Within r2SCAN, NiPt₃Si₄ (Pmn2₁) is found to have a magnetization M of 0.00 μ_B/atom.